Simulation summary

- trigonal NbTa2N3 in P3, Sb_Ta center (site 4 of 4), doped with 8.33% antimony: DFT-PBEsol electronic DOS in a window of about ±0.4 eV centered on the Fermi energy 0.143 states/eV per atom
- YScN2, (110) film, about 10 Å thick ({100} on the underlying cubic axes), with Al for the outermost Y: DFT-PBEsol ionisation energy 4.69 eV
- HfSiO4 in P-421m: DFT-PBE calculated band gap 3.25 eV; vs measured: HfSiO4 (amorphous): band gap 6.0 eV
- Al4PAs3 in Amm2, neutral As vacancy (site 2 of 2), 32-atom cell: DFT-PBEsol (remark: doubtful: the moment doesn't fit the electron count, so bands are partly filled on this k-mesh) total spin magnetic moment of the cell 0.556 μ_B, maximum site-projected spin moment 0.048 μ_B